Computed values

- H_i near the Si3N4/GaN(1-100) interface, site in a-Si3N4 at 4.6 Å from interface no. 2, bound to 1 N in the +1 state and to 1 Si in the -1 state: DFT-HSE06 (remark: one site in one model; this method missed its lab check) isotropic H-1 hyperfine coupling constant of the atom with the largest spin density, charge state 0 1084.9 MHz
- H atom in an interstitial position near the boundary between orthorhombic HfO2(100) and amorphous SiO2, d = 2.8 Å from interface 2 into a-SiO2, bonding: 1 O (q = +1), 1 Hf + 1 Si (q = -1): DFT-HSE06 (remark: one site in one model; this method missed its lab check) isotropic H-1 hyperfine coupling constant of the atom with the largest spin density, charge state 0 1452.8 MHz
- H_i near the SiO2/GaN(1-100) interface, site in a-SiO2 at 2.9 Å from interface no. 2, bound to 1 O in the +1 state and to 2 Ga in the -1 state: DFT-HSE06 (remark: one site in one model; this method missed its lab check) isotropic H-1 hyperfine coupling constant of the atom with the largest spin density, charge state 0 1452.0 MHz